Computed values

Formula & Symmetry & Case & Method & Remark & Formation energy [eV] \\
\hline
Y$_8$Sb$_3$PTe$_4$ & R$\bar{3}$m & neutral vacant Sb site ($\mathrm{Va_{Sb}}$), 32-atom supercell, referenced to the pure elements & r²SCAN & - & 3.74 \\
Ag$_{12}$Zn$_3$Ga & P4/mmm & neutral Zn antisite on the Ag site ($\mathrm{Zn_{Ag}}$) (site 1 of 5), 32-atom supercell, referenced to the pure elements & r²SCAN & doubtful & 0.04 \\
Ca$_4$NBiSe & Cmcm & neutral vacant Ca site ($\mathrm{Va_{Ca}}$) (site 3 of 3), 28-atom supercell, referenced to the pure elements & HSE06 & doubtful: it includes the strain energy of another functional's geometry & 4.58 \\
Ti$_4$P$_3$ & I$\bar{4}$3d & neutral P antisite on the Ti site ($\mathrm{P_{Ti}}$), 28-atom host supercell, P-rich regime & MACE-MPA-0 (machine-learned potential) & - & 0.53 \\
Ti2CrTa3C6 & C2/m & neutral Ta vacancy (site 1 of 2), 24-atom cell, from the pure elements & optPBE-vdW & doubtful: it includes the strain energy of another functional's geometry & 5.18 \\
NaSO$_2$Br & P2$_1$/m & neutral vacant Na site ($\mathrm{Va_{Na}}$), 30-atom supercell, referenced to the pure elements & HSE06 & doubtful: it includes the strain energy of another functional's geometry & 4.66 \\
Sc3SnO & Pm-3m & neutral O vacancy, 35-atom cell, from the pure elements & r²SCAN & - & 5.88 \\
Sr$_3$Ag$_2$Fe$_2$O$_5$S$_2$ & I4/mmm & neutral vacant Fe site ($\mathrm{Va_{Fe}}$), 28-atom supercell, referenced to the pure elements & PBEsol & not the ground state & 2.17 \\
CaGeN & P4/nmm & neutral Ge vacancy, 24-atom cell, from the pure elements & PET-OMAD-S (machine-learned potential) & - & 2.02 \\
Cd$_3$Hg$_2$Se$_2$Te$_3$ & Cm & neutral vacant Se site ($\mathrm{Va_{Se}}$) (next to 1 Cd and 3 Hg), 30-atom supercell, referenced to the pure elements & r²SCAN & - & 1.54 \\
VMoMn4 & F-43m & neutral V vacancy, 24-atom cell, from the pure elements & HSE06 & doubtful: it includes the strain energy of another functional's geometry & 3.75 \\
PbCdSTe & Pmm2 & neutral vacant S site ($\mathrm{Va_{S}}$) (next to 2 Cd and 4 Pb), 32-atom supercell, referenced to the pure elements & r²SCAN+rVV10+SOC & doubtful: it includes the strain energy of another functional's geometry & 2.03 \\